Computed values

uncoated Cu2O(111) substrate, ordered monolayer of the carboxylic acid C12H24O3 (R-COOH → RCOO* + H*, R = 11-hydroxyundecyl, H* on a surface anion), areal density 4.84 nm⁻², 3-molecule supercell / BEEF-vdW on rev-vdW-DF2 geometries (remark: not checked against measurements; a non-stoichiometric surface may be more stable; not every molecule is bonded to the surface; protons moved, so the layer isn't quite the equation's product; includes a rearrangement of the surface) / monolayer formation energy per molecule from the uncoated substrate and the vapor (negative values favorable) -1.82 eV